DFT results

Crystal	Case	Method	Remark	Result
amorphous In-Zn oxide (In:Zn = 1:2)	O atom (bonded to 2 In and 2 Zn; to 2 In and 1 Zn without the defect; 2.53 Å from the defect) at interstitial H (charge -1; as a hydroxyl; nearest metals Zn at 2.5 Å, Zn at 2.5 Å, Zn at 2.6 Å, Zn at 2.6 Å and In at 2.7 Å)	HSE06 on r2SCAN geometries	such values missed their lab check; a learned potential made the glass; it may ionize in a larger cell; metals trap two of the electrons, and in HSE06 such forms are almost never as stable as charge +1	nuclear quadrupole coupling constant C_Q of ¹⁷O 2.99 MHz
amorphous indium zinc oxide with an atomic In:Zn ratio of 1:3	O atom (neighbours Zn at 1.98 Å (which has 4 O), In at 2.10 Å (5 O), In at 2.13 Å (5 O), In at 2.40 Å (6 O)), defect-free, quenched sample 1, 1 eV broadening, energy scale calibrated to ZnO's measured peak	r2SCAN with a full core hole	such values missed their lab check; a learned potential made the glass	O K-edge absorption onset at a cross section of 0.25 Mb 531.75 eV; center of gravity of the O K-edge absorption from 528 to 548 eV 538.20 eV; photon energy hν of the single maximum in the O K-edge photoabsorption cross-section 536.5 eV